At the ωB97M-V//PBE0-D3(BJ) level, the gas-phase reaction Si(NiPr2)(OMe)3 → Si(OMe)3 + NiPr2 (remark: not checked against measurements) shows a BDE at 298 K of 432.4 kJ/mol, a Gibbs energy change on reaction at 298 K and 1 bar of 369 kJ/mol, a Gibbs energy change on reaction at 500 K and 1 bar of 326 kJ/mol and a Gibbs energy change on reaction at 700 K and 1 bar of 283 kJ/mol. At the r2SCAN on r2SCAN+rVV10 geometries level, a C atom (in C5HF6O2, which has no bond to the surface; bonded to 3 F and C; one of 2 alike) of reacted hexafluoroacetylacetone (enol) (split into C5HF6O2 (with no bond to the surface) and H (on N)) on (3NH$_2$ + NH$_3$)/AlN(0001) with one adsorbate on each top-layer Al (areal coverage of 1.00 per square nanometer) (remark: the slab has an unscreened polarization field; other products may be lower) shows a ground-state partial charge on C from Bader analysis of 1.81 e, a QTAIM charge of C in the presence of the core hole, including the hole's charge of 0.90 e and a Bader electrons gained by the adsorbate upon core-hole creation (overestimates the charge transfer) of 0.07. According to HSE06, fluorite-type CoSi$_2$ (remark: not checked against measurements) has a ρλ at constant λ of 9.30 ×10⁻¹⁶ Ω m². According to rev-vdW-DF2, the reaction Ru(Me-amd)2(CO)2* + H* → Ru(Me-amd)(CO)2* + HMe-amd* on Ru(0001) precovered with 5.0 H per nm² (1.59 nm² cell, HMe-amd: N,N'-dimethylacetamidine, Me-amd: N,N'-dimethylacetamidinate) (remark: this method missed its lab check on clean surfaces' barriers; the saddle has no imaginary mode on a rigid slab; the search may have missed a lower arrangement of the layer; the clean surface's value is doubtful; the barrier may be too low, as DFT didn't follow the whole path; DFT didn't follow the whole path; the clean surface's cell may differ in width) has a transition-state energy relative to that on the clean surface, both referenced to the gas phase of 0.00 eV. According to LAK on r2SCAN geometries, an O atom (bonded to 4 In; 3.66 Å from the defect) at interstitial H (charge +1; as a hydroxyl; nearest metals Ga at 2.5 Å, Zn at 2.6 Å, In at 2.7 Å, Zn at 2.8 Å and In at 3.0 Å) in amorphous In-Ga-Zn-O (In:Ga:Zn = 2:1:1) (remark: such values missed their lab check; a learned potential made the glass; includes a lasting rearrangement of the glass) has a C_Q(¹⁷O) of 2.98 MHz. According to B2GP-PLYP-D3(BJ)//ωB97X-D3(BJ), gaseous Bi(OtBu)3 (name: tris(tert-butoxo)bismuth) (remark: not checked against measurements) has a VIE of 8.66 eV, an adiabatic ionisation energy of 8.34 eV, an AEA of 0.74 eV and an anion VDE of 2.16 eV. According to r2SCAN+rVV10, SiH$_4$/InP(110), clean surface (coverage 0.68 × 10¹⁴ cm⁻², molecular state) has a surface preparation energy (distortion to the adsorption geometry) of 0.01 eV, an adsorbate distortion energy of 0.01 eV, an adsorbate-surface interaction energy E$_{int}$ at the adsorbed geometry of -0.38 eV, a nonlocal correlation contribution to the adsorption energy (dispersion) of -0.15 eV, a ΔE$_{ZPE}$ on adsorption of 0.03 eV and a highest harmonic vibrational frequency of the adsorbate of 2258 1/cm. According to LDA, rutile TiO2 ((001) film at +1% biaxial strain, space group P42/mnm, the ideal rutile cell's axes a ≤ b) (remark: the same calculation in r2SCAN+rVV10 missed its lab check; r2SCAN+rVV10 missed a lab check of how strain shifts anatase's soft mode; undoped rutile TiO2 comes out much too soft) has a polar soft-mode frequency ω$_{SM}$ along a of 104 1/cm, a frequency of the b-polarised soft phonon of 104 1/cm, a soft-mode wavenumber along c of 99 1/cm, a fraction of the a-axis ionic permittivity due to the soft mode of 0.99, a fractional soft-mode contribution to ε$_{ion}$ along b of 0.99 and a fraction of the c-axis ionic permittivity due to the soft mode of 1. At the LAK + defect scattering theory level, Al on Si's site in TiSi (Pnma) (remark: not checked against measurements; only the initial slope, as a whole at.% may add far less) shows a Δρ$_0$,avg/c in the dilute limit of 5.54 μΩ cm per at.%. At the r2SCAN-D4//ωB97X-D3(BJ) level, the reactant complex of the gas-phase abstraction NbF5 + SiH3 → NbF4 + SiH3F (doublet) (remark: not checked against measurements) shows an enthalpy minus the summed enthalpies of the isolated reactants, all at 298 K of -20.2 kJ/mol. According to PW6B95-D3(BJ)//ωB97X-D3(BJ), the gas-phase reaction HfI4 + Si(NH2)4 → Hf(NHSi(NH2)3)I3 + HI (second reactant: a molecular model of an amino group; surface modeled: silicon nitride) (remark: not checked against measurements; the pair has a much lower bound form, so the molecule may stay on the site instead; the new group bends back onto the metal, which a surface may not allow) has a molar reaction enthalpy Δ$_r$H at T = 298 K of -20.7 kJ/mol. At the HSE06-D3//r2SCAN+rVV10 level, SiMe2(NMe2)2 adsorbed on hydroxylated monoclinic ZrO2(-111), with 4.5 bridging OH per nm² (coverage 0.75 × 10¹⁴ cm⁻², molecular state) (remark: not checked against measurements; a bond of the surface opens) shows a binding energy to the surface (negative if bound) of -1.57 eV. According to rev-vdW-DF2 with HSE06 band edges, interstitial K in monoclinic HfO2 (P21/c) (with the pure elements as reservoirs) (remark: a lower state may be missing; not checked against measurements) has an E$_{form}$ (E$_F$ at midgap) of 4.25 eV and a q minimizing the formation energy E$_f$(q) at E$_F$ = E$_g$/2 above the VBM of 1 e. According to HSE06, adsorbed O atom (O_ad) on free-standing monolayer 1T-ZrS$_2$ (remark: the same atoms are lower as another defect; such sites, shapes and spins missed their lab check) has a total spin magnetization for charge state +2 of 0.0 μ_B, a distance from O to the nearest S atom, charge state q = +2 of 1.64 angstrom, a perpendicular height of the O atom above the sheet's outermost atomic plane for q = +2 of 0.34 angstrom, a Bader partial charge on the O atom, cell charge +2 of -1.15 e, a total spin magnetization for charge state +1 of 1 μ_B and a distance from O to the nearest S atom, charge state q = +1 of 1.56 angstrom. According to r2SCAN+rVV10, an adsorbed ruthenium cluster of 5 atoms on clean RuO$_2$(110) (unreacted adsorbed state) (remark: this method missed its lab check; the program warned about an electronic state; the slab's magnetism may be an artefact) has an energy of the heaped or upright form less the flat-lying form of -0.59 eV. At the rev-vdW-DF2 level, an α-In$_2$Se$_3$ homobilayer in the AbBcA BaCcB configuration with both tetrahedrally coordinated sides at the outer surfaces (0.5 GPa out-of-plane compression, bottom-to-top site notation, anions capitalized) (remark: not checked against measurements; a layer's own planes slip at some shifts, so it may keep its form only by symmetry; sensitive to the choice of valence shells) shows a vertical distance between the nearest atomic planes of adjacent layers of 2.830 angstrom. According to r²SCAN, Li and B co-doped wurtzite ZnO (8.33% and 8.33% of cation sites, respectively) (fully relaxed, single Zn$_{40}$Li$_4$B$_4$O$_{48}$ SQS, single domain) (remark: not checked against measurements) has a piezoelectric tensor component e$_{33}$ of 1.36 C/m2, a piezoelectric tensor component e$_{31}$ of -0.39 C/m2, a piezoelectric tensor component e$_{15}$ of -0.41 C/m2 and a thin-film piezoelectric stress constant e31,f (clamped) of -1.01 C/m2. At the transition-state theory on HSE06-D3(BJ)//r2SCAN+rVV10 level, the reaction O-H* + Ru(tmm)(CO)3 → O-Ru(CO)3(tmm·H)* (Ru(tmm)(CO)3 = tricarbonyl(trimethylenemethane)ruthenium) at a full inhibitor layer of CF3COOH (bound by CF3COOH + OH* → C2O2F3* + H2O; 3.4 per nm²) on a-SiO$_2$ slab with 4.1 surface OH per nm² (1.45 nm² supercell, gas pressure 10 Pa) (remark: not checked against measurements; a higher saddle may lie on the way; from a constrained structure, not a true saddle; one patch of a glass that a learned potential made; the product can fall back, so it assumes a further step that takes 1 s; the slab has a lower form; with estimated vibrations) shows a log10 of the site-normalised net rate (s⁻¹) at 150 °C, parallel reactions not considered of -30.4, a log10 of the site-normalised net rate (s⁻¹) at 250 °C, parallel reactions not considered of -27.4 and a log10 of the site-normalised net rate (s⁻¹) at 350 °C, parallel reactions not considered of -25.3. According to RPBE//rev-vdW-DF2, SiF2CH3 adsorbed on Si-terminated tetragonal WSi2(112) (remark: the same calculation in rev-vdW-DF2 missed its lab check) has an energy of formation from CH$_4$(g), SiH$_4$(g), HF(g) and H$_2$(g) of -2.50 eV. According to PBEsol + transition-state theory with r2SCAN vibrations, the Ni adatom on Ni/Si-terminated fluorite NiSi2(110) (ideal bulk-truncated surface) (remark: the same calculation in r2SCAN missed its lab check on pure metals' adatoms; this ideal face wouldn't be stable in equilibrium) has a base-10 logarithm of the defect diffusion coefficient (cm²/s) parallel to [$\bar{1}$10] at 300 °C of -15.8. According to ωB97M-V//ωB97X-D3(BJ), the gas-phase dissociative electron attachment e⁻ + Hdmap → dmap + H⁻ (parent molecule: 1-dimethylamino-2-propanol, dmap: 1-dimethylamino-2-propoxyl radical) (remark: not checked against measurements) has a 0 K thermochemical limit for the reaction of 3.67 eV. According to PBEsol on rescaled r2SCAN geometries, Cl trapped at a vacancy of Sc in ScAl (Pm-3m) (Cl next to 1 Al and 4 Sc, one Al atom moved from its own site to a site of Sc, including the vacancy's formation, Cl taken from Cl2 gas, removed Sc referred to the pure element) (remark: not checked against measurements) has an E$_{sol}$ (no ZPE) of 0.96 eV and a ZPE-corrected solution energy (ZPE from r2SCAN) of 0.99 eV. At the r2SCAN + T-matrix and Boltzmann transport level, interstitial Ni in BN (F-43m) (charge +2, 2 unpaired electrons, no free-carrier scattering, 1e20 defects/cm³, 300 K, relaxation-time approximation) (remark: this method missed its lab check on dopants that give free carriers; the defect's scattering is probably a little low; leaves out scattering by the defect's spin or reorientation; rough, as a distortion around the defect is nearly unstable) shows a phonon frequency at 50% cumulative lattice thermal conductivity of 7.3 THz and a cutoff phonon mean free path for 50% accumulation of κ$_{lat}$ of 110 nm. At the HISS level, a vacant O site with 2 of the surrounding O atoms replaced by 2 N near the SiO$_2$/InGaZnO$_4$ interface (both amorphous, model 2) (z = 1.3 Å into amorphous InGaZnO$_4$, with z = 0 at interface 2) (remark: one site in one model; a nearby site is lower; a lower state of another sort isn't counted; the defect moves or rebonds away from this site; includes a wider rearrangement of the stack; an unsure charge correction; the same calculation in HSE06 missed its lab check) shows a thermodynamic transition level ε(+4/+3) relative to the valence band maximum of amorphous InGaZnO$_4$ of 1.18 eV and a thermodynamic transition level ε(+3/0) relative to the valence band maximum of amorphous InGaZnO$_4$ of 1.99 eV.